Computed values

Crystal & Space group & Theory & E$_f$ [eV per atom] \\
\hline
Ce$_5$Sn$_3$ & I4/mcm & r²SCAN+rVV10 & -0.7 \\